First-principles data

Calculations on Ba₂Pt₃Ga (Pmm2) with HSE06 (remark: without LO-TO splitting) yield a highest-frequency Γ mode without LO–TO splitting of 219 1/cm. Calculations on 4Hb-TaS2 (P63/mmc) (-1% biaxial strain in the (0001) plane) with r²SCAN+D3(BJ)-ATM yield a near-Fermi-level density of states (DOS, window half-width ≈ 0.4 eV) of 0.500 states/eV per atom, a strain energy Es of 3.098 meV/atom and an average in-plane normal stress (+ tensile, − compressive) of -2.612 GPa. Calculations on ordered Sc₀.₂₅In₀.₅Ga₀.₂₅N (P3m1) with TPSSh yield a theoretical VBM–CBM gap of 1.5 eV. With SCAN, we obtain for Hf₂RuRh (Fm3̄m) a near-Fermi-level density of states (DOS, window half-width ≈ 0.2 eV) of 0.738 states/eV per atom and a Fermi velocity averaged over the Fermi surface of 4.343 10⁵ m/s. Calculations on ordered K₀.₅Li₀.₅BO₂ (I4̄) with HSE06+BSE yield an electron–hole binding energy of the lowest direct excitonic state of 0.825 eV and a BSE refractive index at 589 nm of 1.792. Calculations on ordered Cs₀.₅Rb₀.₅CaAs₀.₅Sb₀.₅ (P4mm) with DD-RSH-CAM yield a theoretical VBM–CBM gap of 2.5 eV. With HSE06, we obtain for CsKPdO2 (C2/m) a theoretical VBM–CBM gap of 3.1 eV. Calculations on SrCuF₄ (I4/mcm) with HSEsol yield a highest spin moment of any atom of 0.817 μB. Calculations on IrAl₃ (P3̄m1) with SG4 yield a product of resistivity and electron mean free path along the c direction of 9.728 10⁻¹⁶ Ω m². With r²SCAN, we obtain for Sr2PtPd3 (R-3m) (-1.6% biaxial strain in the (10-10) plane) a lowest optical-branch frequency at the BZ center (negative for an imaginary mode) of 76.22 1/cm. Calculations on FeSi₂ (iron disilicide) (P4₂/mnm) with PBEsol+DMFT yield a largest long-lived d-shell local moment in the paramagnetic state of 0.053 μB and a largest unscreened (instantaneous) d-shell local moment of 1.548 μB. Calculations on Ga₅N₄P (Imm2) with PBEsol yield a G_Hill of 87.37 GPa, a polycrystalline Young's modulus (Hill) of 220.4 GPa, a VRH Poisson's ratio of 0.262, a Vickers hardness HV from an empirical formula of 13.19 GPa, a polycrystalline longitudinal sound velocity of 6.925 km/s and a speed of sound (shear waves, polycrystal) of 3.935 km/s. With r²SCAN, we obtain for NiAs-type magnesium sulfide an a-axis length of 3.645 Å, a c-axis length of 6.148 Å, a density of 2.646 g/cc, an average nearest-neighbour interatomic distance of 2.606 Å and a mean separation ⟨d⟩ between sulfur and its 6 closest neighbors of 2.606 Å. Experimentally, MgS (Fm-3m) has a density of 2.66 g/cm³ (calculated from X-ray cell). Calculations on LiScRhSb (F4̄3m) with PET-OMAD-S (machine-learned potential) yield a polycrystalline longitudinal sound velocity of 5.028 km/s, a speed of sound (shear waves, polycrystal) of 2.685 km/s and a Debye temperature from elastic wave velocities of 353.9 K. Calculations on ordered InAs₀.₄Sb₀.₆ (R3m) with r²SCAN+D3(BJ)+SOC yield a near-Fermi-level density of states (DOS, window half-width ≈ 0.2 eV) of 0.022 states/eV per atom. With SCAN, we obtain for AuSnAs (R3m) a theoretical minimum vertical band gap of 0.833 eV.